Compound & Space group & Functional & Volume [Å³/atom] \\
\hline
Ta10PdPt & C2/m & EAM (force field) & 17.9 \\
Sc$_2$SnSb & R$\bar{3}$m, #166 & r²SCAN+rVV10 & 25.1 \\